Calculated properties

| Crystal | Symmetry | Case | Functional | DOS near E_F (about ±0.4 eV) [states/eV per atom] |
|---|---|---|---|---|
| HfZrCoP | Pm | 1 + 1 superlattice | WC | 0.793 |